Q: What does PET-OMat-S (machine-learned potential) give for Al₄As₃Sb (P3m1)?
A: The lowest q = 0 optical phonon frequency ν_opt (minus sign if imaginary) is 46.04 1/cm, the Tr(κL)/3 at room temperature is 28.47 W/(m·K), the in-plane (⊥ c) lattice thermal conductivity at room temperature is 33.74 W/(m·K), the c-axis lattice thermal conductivity at room temperature is 17.93 W/(m·K) and the average lattice thermal conductivity of the isotopically pure crystal at room temperature is 28.66 W/(m·K).